Computed values

We ran r²SCAN+rVV10 on K6MnSe4 in P63mc and found that its electron effective mass in the ab plane is 0.39 mₑ and its me*[001] is 0.44 mₑ.
When C6H6N2O in P21/c is calculated with r²SCAN+rVV10 shifted to the HSE06 gap, the RI at 589 nm (vibration direction 46° from a) is 1.62, the refractive index along the b axis at 589 nm is 1.80 and the refractive index at 589 nm at 35° to the c axis is 1.91.
When C6H14Mo2N2O8S4Zn in P21 is calculated with r²SCAN+rVV10, the number of electrons in occupied 3p states per S atom is 4.5 and the normalized first moment of the occupied S 3p projected density of states about the VBM is -1.90 eV.
When Rb2EuI4 in Pbam is calculated with r²SCAN+rVV10, the Eu quadrupolar coupling magnitude is 142 MHz and the highest ν_NQR(Eu) is 38.7 MHz.
We ran r²SCAN on YbPt4Hg in F-43m and found that its shortest Pt–Pt bond length is 2.67 Å, its Pt–Hg nearest-neighbor distance is 3.14 Å and its Yb–Pt nearest-neighbor distance is 3.14 Å.
We ran r²SCAN on La4Co2Sn5 in C2/m (remark: metallic, and in good metals electrons carry most of the heat) and found that its bulk modulus divided by modulus of rigidity is 1.69, its P-wave velocity VP is 3.91 km s⁻¹, its transverse sound velocity is 2.25 km s⁻¹, its mean sound speed is 2.50 km s⁻¹, its Debye characteristic temperature is 249 K and its minimum lattice contribution to the thermal conductivity is 0.52 W/m-K.
We ran r²SCAN+rVV10 shifted to the HSE06 gap on Tl2Cu2AuBr6 in P-1 and found that its calculated absorption threshold measured from the band-gap energy is 0.09 eV, its lowest photon energy with direct absorption coefficient α_dir ≥ 10 μm⁻¹ is 0.93 eV, its α_direct at λ = 589 nm is 5.7 per μm and its η_max of an ideal 0.5 μm thick solar cell (direct transitions only) is 25.7 %.
We ran r²SCAN on NbRh2Pd in P4/mmm and found that its Vzz at the Nb nucleus is -0.74 ×10²¹ V/m², its EFG asymmetry parameter η at the Nb site is 0.00, its Nb quadrupolar coupling magnitude is 5.75 MHz, its highest ν_NQR(Nb) is 0.959 MHz, its Vzz at the Rh nucleus is -4.42 ×10²¹ V/m² and its EFG asymmetry parameter η at the Rh site is 0.36.
We ran r²SCAN+rVV10 on Cs3Nb2I9 in P63/mmc and found that its first-order pressure coefficient of the electronic gap is -37.2 meV/GPa, its calculated band-gap deformation potential dE_g/d ln V is 0.54 eV, its calculated volume deformation potential of the minimum direct band gap is 0.45 eV, its logarithmic volume derivative of the magnetic moment is 0.22 and its bulk modulus under hydrostatic loading is 14.6 GPa.
When ordered Zr0.5Ti0.5Ga in Pmmm is calculated with r²SCAN, the imaginary part of the interband dielectric function at 3 eV is 15 and the imaginary part of the interband dielectric function at 5 eV is 11.
When Dy(IO3)3·2H2O in P-1 is calculated with r²SCAN+rVV10, the number of electrons in occupied 5d states per Dy atom is 1.2, the normalized first moment of the occupied Dy 5d projected density of states about the VBM is -3.31 eV, the number of electrons in occupied 1s states per H atom is 0.4, the normalized first moment of the occupied H 1s projected density of states about the VBM is -6.56 eV, the number of electrons in occupied 5p states per I atom is 2.2 and the normalized first moment of the occupied I 5p projected density of states about the VBM is -4.92 eV.
When BaAu2AsSe4 in I222 is calculated with r²SCAN+rVV10, the spectral reflectance R(λ) at 450 nm is 27 %, the spectral reflectance R(λ) at 550 nm is 31 %, the spectral reflectance R(λ) at 633 nm is 34 % and the spectral reflectance R(λ) at 650 nm is 35 %.
When CaMgAl in Pmmn is calculated with r²SCAN, the hyperbolic bandwidth is 0.54 eV and the mean ε2 over 800–2500 nm (interband only, no Drude term) is 32.
When C4H10O3S in P21/c is calculated with r²SCAN+rVV10, the n-type DOS effective mass is 1.9 mₑ, the Nc at 300 K is 6.5e+19 cm⁻³, the splitting between the lowest and second-lowest conduction bands is 0.03 eV, the effective mass of holes is 9.9 mₑ, the hole DOS effective mass is 11 mₑ and the 300 K effective density of valence-band states NV is 9.5e+20 cm⁻³.
We ran r²SCAN+rVV10 on La6P5Te in C2/m and found that its electronic density of states N(EF) with SO coupling is 0.21 per eV per atom.
When Na17Al5O16 in Cm is calculated with r²SCAN, the enthalpy of formation is -2.17 eV per atom.
When Sc4Pd2CuAu in R-3m is calculated with r²SCAN, the calculated SOC-corrected band gap is 0.00 eV.
We ran r²SCAN on Ag8Ga2Sn in Imm2 and found that its number of electrons in occupied 4d states per Ag atom is 9.8, its band center ε_4d − EF of occupied Ag states is -5.08 eV, its number of electrons in occupied 4s states per Ga atom is 1.5, its band center ε_4s − EF of occupied Ga states is -6.48 eV, its number of electrons in occupied 4p states per Ga atom is 2.6 and its band center ε_4p − EF of occupied Ga states is -3.14 eV.
We ran r²SCAN on YAgHg2F8 in I422 and found that its n-type DOS effective mass is 0.52 mₑ, its Nc at 300 K is 9.3e+18 cm⁻³, its splitting between the lowest and second-lowest conduction bands is 2.68 eV, its effective mass of holes is 14 mₑ, its hole DOS effective mass is 14 mₑ and its 300 K effective density of valence-band states NV is 1.3e+21 cm⁻³.
We ran r²SCAN shifted to the HSE06 gap with spin–orbit coupling on CsPb3Br7 in C2/m and found that its lowest photon energy with direct absorption coefficient α_dir ≥ 1 μm⁻¹ is 2.85 eV, its calculated absorption threshold measured from the band-gap energy is 0.05 eV, its lowest photon energy with direct absorption coefficient α_dir ≥ 10 μm⁻¹ is 3.04 eV, its α_direct at λ = 589 nm is 0.00 per μm and its η_max of an ideal 0.5 μm thick solar cell (direct transitions only) is 6.2 %.
We ran r²SCAN on Sr7H12Cl2 in P-6 and found that its average volume of strontium atoms by Bader partitioning is 18.7 Å³, its average volume of hydrogen atoms by Bader partitioning is 12.4 Å³ and its average volume of chlorine atoms by Bader partitioning is 29.0 Å³.
When Ca3Zn4Al2 in C2/m is calculated with r²SCAN, the number of electrons in occupied 3d states per Zn atom is 10, the band center ε_3d − EF of occupied Zn states is -7.30 eV, the number of electrons in occupied 3p states per Al atom is 3.4 and the band center ε_3p − EF of occupied Al states is -1.92 eV.
We ran r²SCAN on LuPt2B in P6222 and found that its elastic stiffness constant C11 is 272 GPa, its elastic stiffness constant C12 is 142 GPa, its elastic stiffness constant C13 is 141 GPa, its elastic stiffness constant C33 is 247 GPa and its elastic stiffness constant C44 is 49.6 GPa.
We ran r²SCAN on YbCr2Si2 in I4/mmm and found that its plasma energy is 3.07 eV, its √⟨v_F²⟩ is 2.36 ×10⁵ m/s, its ρλ is 17.4 ×10⁻¹⁶ Ω m², its lowest Drude plasma frequency is 2.40 eV, its maximum plasma energy ħω_p is 3.36 eV and its ρλ product along the best axis is 14.6 ×10⁻¹⁶ Ω m².